According to HSE06 hybrid DFT, a vacancy on the germanium sublattice in rutile germanium dioxide in P4₂/mnm (charge -1, spin 1/2, about Cs symmetry, nucleus: O with 1 O at 1.33 Å and 2 Ge at 1.93 to 2.03 Å, 1.33 Å from the atom with the most spin) (remark: the state is in doubt) has a net p spin on the atom (in its PAW sphere) of 0.119 electrons.